Computed values

NbRhCu₄ [#216] | DFT-r2SCAN | mean atomic volume: 12.7 Å³/atom
InGe₂Te₃ [#164] | DFT-r2SCAN | ρλ along the c-axis: 19.54 10⁻¹⁶ Ω m²